{"compound": "clean TiN(100)", "system": "reaction [C6H6N]* + GaCl3 → Cl* + [C6H6N]GaCl2 at a full inhibitor layer of aniline (bound by aniline → C6H6N* + ½ H2; 4.5 per nm²), simulation cell cross-section 1.78 nm²", "method": "r2SCAN+rVV10", "remark": "not checked against measurements; an unconfirmed saddle; its electronic state is in doubt", "activation barrier (from the adsorbed state) [eV]": 1.51}
{"compound": "non-crystalline HfO2 with 6.7 surface OH groups per square nanometer", "system": "reaction Si3H8 → SiH2(SiH3)* + SiH3*, simulation cell cross-section 1.19 nm²", "method": "r2SCAN+rVV10", "remark": "this method missed its lab check on barriers; a higher saddle may lie on the way; a lower path may exist; one patch of a glass that a learned potential made; other bonds change too", "activation barrier (from the adsorbed state) [eV]": 1.05, "transition-state energy (relative to the separated reactants) [eV]": 0.28}